Crystal  Space group  Functional  Result
tetragonal BaAgN₂  P4/mmm  SevenNet-l3i5 (machine-learned potential)  formation energy per atom 0.60 eV atom⁻¹
GeSi5C6  P3m1  DFT (r2SCAN)  ρ 3.726 g cm⁻³; mean NN distance 1.892 Å; length of lattice vector a 3.103 Å; c 15.24 Å; mean distance d_avg of the 4 nearest atoms from the Ge site 1.941 Å
monoclinic Cu₂Ga₂SSe₃  C2  DFT (r2SCAN)  formation energy per atom -0.61 eV atom⁻¹
triclinic SrPbCl₂I₂  P1̄  DD-PBE0  calculated Eg^dir 4.613 eV